First-principles data

HISS + transition-state theory with r2SCAN prefactors gives an O vacancy in amorphous In-Ga-Zn oxide (In:Ga:Zn = 1:3:6) (154-atom sample no. 3) (remark: a learned potential made the glass; not checked against measurements; the highest saddle's energy is only estimated) an Ea of defect diffusion in charge state +2, 100–400 °C of 1.60 eV and a common logarithm of the pre-exponential diffusion constant D₀ in cm² s⁻¹, charge state +2, 100 to 400 °C of -1.5.